Simulation summary

Pb2CdSn2S5 in R-3m, No. 166, +1.5% biaxial strain parallel to (0001)
functional: PET-MAD-S 1.6 (machine-learned potential)
remark: without LO-TO splitting
highest Γ-point phonon frequency: 246 cm-1

WMnNiAl in F-43m, No. 216
functional: PET-OMat-S (machine-learned potential)
remark: without LO-TO splitting
highest Γ-point phonon frequency: 319 cm-1